formula; system; theory; remark; activation barrier from the adsorbed reactant [eV]
the reaction CH3CH2I* → CH3CHI* + H* on Mo(110) precovered with 10.7 O per nm²; 1.12 nm² cell; RPBE//rev-vdW-DF2; "the layer has a lower arrangement that the search missed; the layer rearranges into a higher form than its reference, and a lower one may exist; further bonds break past the saddle"; 1.57